{"formula": "orthorhombic Cd2SnO4", "case": "As substitutional on Cd (As_Cd), 1 in every 8 substituted", "xc": "r2SCAN", "remark": "doubtful", "substitution energy [eV]": 2.1}
{"formula": "ScHfTi2Sb2", "sg": "I4mm", "case": "Mo substitutional on Ti (Mo_Ti), 1 in every 10 substituted", "xc": "r2SCAN+D3(BJ)", "substitution energy [eV]": 0.5}
{"formula": "ScAlO3 perovskite", "case": "Fe substitutional on Al (Fe_Al), 1 in every 8 substituted", "xc": "r2SCAN+rVV10", "remark": "doubtful: it includes the strain energy of another functional's geometry", "substitution energy [eV]": 4.8}
{"formula": "CaPdAlSi2", "sg": "I-4m2", "case": "Ga substituting for Si, 1 in 18", "xc": "r2SCAN", "substitution energy [eV]": -0.1}
{"formula": "Zn3PBrI2", "sg": "Pm", "case": "Se substitutional on P (Se_P), 1 in every 4 substituted", "xc": "r2SCAN+D3(BJ)-ATM", "remark": "doubtful: it includes the strain energy of another functional's geometry", "substitution energy [eV]": 0.8}
{"formula": "Ga2Se2Te", "sg": "I41md", "case": "Sn substituting for Te, 1 in 8", "xc": "PET-OMAD-S (machine-learned potential)", "substitution energy [eV]": 1.6}
{"formula": "Ta3MnSe8", "sg": "Imm2", "case": "P substitutional on Se (P_Se) (site 4 of 4), 1 in every 16 substituted", "xc": "PET-OMat-S (machine-learned potential)", "remark": "not the ground state; doubtful: it includes the strain energy of another functional's geometry", "substitution energy [eV]": 0.8}
{"formula": "HfNi4Al3", "sg": "R-3m", "case": "Si substitutional on Al (Si_Al) (8-fold site), 1 in every 12 substituted", "xc": "PBEsol", "substitution energy [eV]": 0.3}
{"formula": "Pd2AuCu9", "sg": "P4/mmm", "case": "Pt substitutional on Cu (Pt_Cu) (site 2 of 4), 1 in every 36 substituted", "xc": "HSE06", "remark": "doubtful: it includes the strain energy of another functional's geometry", "substitution energy [eV]": -0.1}
{"formula": "Ba3CaTa2O9", "sg": "P-3m1", "case": "Nb substituting for Ta, 1 in 6", "xc": "vdW-DF2", "remark": "doubtful: it includes the strain energy of another functional's geometry", "substitution energy [eV]": 0.6}
{"formula": "TaIr", "sg": "Pmma", "case": "Sc substitutional on Ta (Sc_Ta) (site 2 of 2), 1 in every 12 substituted", "xc": "PET-OMat-S (machine-learned potential)", "substitution energy [eV]": -0.2}
{"formula": "L12 Ni3In", "case": "Pd substitutional on Ni (Pd_Ni), 1 in every 24 substituted", "xc": "HSE06", "remark": "doubtful: the cells may be in different spin or electronic states, so their differences needn't come from the stated change", "substitution energy [eV]": -0.7}